DFT results

compound  symmetry  case  theory  remark  peak drift velocity v_p of electrons at 408 K [10⁷ cm/s]  field strength at which the electron drift velocity rises to 90% of its maximum (T = 408 K) [kV/cm]  percentage fall in electron velocity from its maximum on doubling the field at 408 K [%]  408 K electron drift velocity under an applied field of 100 kV/cm [10⁷ cm/s]  ensemble-averaged electron energy at a field of 100 kV/cm and a lattice temperature of 408 K [eV]  average electron transit velocity for the first 50 nm traveled in a 100 kV/cm field at 408 K [10⁷ cm/s]
monoclinic MoSrBa2O6  P21/c  bands: hse06, direction: fastest, kelvin: 408, field: 100, length: 50  ensemble Monte Carlo (on r2SCAN's valleys corrected by HSE06)  with couplings borrowed from higher states  0.75  880  8  0.17  0.070  0.17